Simulation summary

We ran DFT-r2SCAN on the (112) surface of Pd5HgSb [P4/mmm] and found that its specific surface energy is 1.13 J m-2.

We ran DFT-r2SCAN on the 1:2 ordered perovskite Ba3CaNb2O9 (01-11) surface and found that its specific surface energy is 1.04 J m-2.

When the TiRh3 (110) surface [Pm-3m, cubic] is calculated with DFT-r2SCAN, the specific surface energy is 2.53 J m-2.

When the Y16Rh15As (331) surface [Fm-3m, cubic] is calculated with DFT-r2SCAN, the specific surface energy is 1.39 J m-2.

When the CrSe7F48 (11-23) surface [R-3, rhombohedral] (spin-unpolarized) is calculated with r²SCAN+rVV10, the specific surface energy is 0.12 J m-2.

We ran r²SCAN+rVV10 on the aragonite-type SrCO3 (101) surface and found that its specific surface energy is 0.67 J m-2.

We ran DFT-r2SCAN on the MnFeCo6 (111) surface [Amm2, orthorhombic] and found that its specific surface energy is 2.63 J m-2.

We ran DFT-r2SCAN on the (520) surface of Ta3Al2N [P4132] and found that its specific surface energy is 2.56 J m-2.